Calculated properties

At the GGA-PBEsol level, CaCuGeSi2 (I4mm) (on the lattice of CaPtGeSi2) shows a c-axis resistivity scaling figure of merit (ρ_0λ) of 54.47 10⁻¹⁶ Ω m². At the GGA-PBEsol level, YGa2Ge2 (P-3m1, #164) (on the lattice of YAl2Ge2) (remark: doubtful) shows a c-axis resistivity scaling figure of merit (ρ_0λ) of 31.35 10⁻¹⁶ Ω m². According to r²SCAN, AgAu2InSb2 (P-4m2, #115) has a c-axis resistivity scaling figure of merit (ρ_0λ) of 19.52 10⁻¹⁶ Ω m². According to r²SCAN, HfPd3Zn2 (P4/mmm, #123) (on the lattice of NbPd3Zn2) has a c-axis resistivity scaling figure of merit (ρ_0λ) of 11.90 10⁻¹⁶ Ω m². At the r²SCAN level, Ru2PtAl3 (P4/mmm, #123) shows a c-axis resistivity scaling figure of merit (ρ_0λ) of 22.82 10⁻¹⁶ Ω m². According to r²SCAN, SrAgSi (P6_3/mmc, #194) has a c-axis resistivity scaling figure of merit (ρ_0λ) of 76.20 10⁻¹⁶ Ω m². At the r²SCAN level, ordered YTiGe0.5Si0.5 (P4mm, #99) shows a c-axis resistivity scaling figure of merit (ρ_0λ) of 31.47 10⁻¹⁶ Ω m². At the GGA-PBEsol level, TiZrGe (I4/mmm, #139) (on the lattice of TiVGe) shows a c-axis resistivity scaling figure of merit (ρ_0λ) of 17.86 10⁻¹⁶ Ω m².